Calculated properties

CCSD(T)//ωB97X-D3(BJ) gives the gas-phase dissociative ionization e⁻ + SiH2(iBu) → SiH(iBu) + H⁺ + 2 e⁻ (remark: not checked against measurements) a thermochemical onset at 0 K of 16.45 eV.

ωB97M-V//ωB97X-D3(BJ) gives the gas-phase dissociative ionization e⁻ + SnH2(thf) → SnH(thf) + H⁺ + 2 e⁻ (thf: tetrahydrofuran) (remark: not checked against measurements) a thermochemical onset at 0 K of 16.22 eV.

B2GP-PLYP-D3(BJ)//ωB97X-D3(BJ) gives the gas-phase dissociative ionization e⁻ + TaCl4(NEt2) → TaCl3(NEt2) + Cl⁺ + 2 e⁻ (remark: not checked against measurements) a thermochemical onset at 0 K of 16.79 eV.

r2SCAN-D4//ωB97X-D3(BJ) gives the gas-phase ion-pair formation e⁻ + Mo(iPrCp)2 → Mo(iPrCp)⁺ (rearranged) + iPrCp⁻ + e⁻ (remark: not checked against measurements) a thermochemical onset at 0 K of 9.21 eV.

B2GP-PLYP-D3(BJ)//ωB97X-D3(BJ) predicts that the gas-phase dissociative electron attachment e⁻ + Al(MeCp)Me2 → Al(MeCp)Me + CH3⁻ (remark: not checked against measurements) has a thermochemical onset at 0 K of 3.28 eV.

ωB97M-V//ωB97X-D3(BJ) gives the gas-phase dissociative ionization e⁻ + Zr(MeCp)2Me(OMe) → Zr(MeCp)Me(OMe)⁺ + MeCp + 2 e⁻ (remark: not checked against measurements) a thermochemical onset at 0 K of 9.71 eV.

PBE0-D3(BJ)//ωB97X-D3(BJ) gives the gas-phase dissociative electron attachment e⁻ + BMe(PH3) → B(PH3) + CH3⁻ (remark: not checked against measurements; a ground state's spin is unsure) a thermochemical onset at 0 K of 3.97 eV.

r2SCAN-D4//ωB97X-D3(BJ) gives the dipolar dissociation (DD) channel e⁻ + Sn(SH)2 → [SH]⁻ + [Sn(SH)]⁺ + e⁻ (gas phase) (remark: not checked against measurements) a thermochemical onset at 0 K of 8.00 eV.